Simulation summary

With an optimally tuned hybrid (PBE-based, with a spin-orbit correction), we obtain for Mg2BaP2 [P-3m1, No. 164] a calculated difference between the minimum direct gap and the fundamental gap with the optimally tuned hybrid functional of 0.69 eV.
Calculations on α-silver aluminate with an optimally tuned hybrid (PBE-based, with a spin-orbit correction) yield a calculated difference between the minimum direct gap and the fundamental gap with the optimally tuned hybrid functional of 1.29 eV.
With an optimally tuned hybrid (PBE-based), we obtain for wurtzite AlN [P63mc] a calculated difference between the minimum direct gap and the fundamental gap with the optimally tuned hybrid functional of 0.00 eV, a tuned percentage of short-range HF exchange of 30.0 % and a Wannier function spread (tuning orbital) of 1.29 Å².
Calculations on In5KS8 [Cm, No. 8] with an optimally tuned hybrid (PBE-based, with a spin-orbit correction) yield a calculated difference between the minimum direct gap and the fundamental gap with the optimally tuned hybrid functional of 0.12 eV.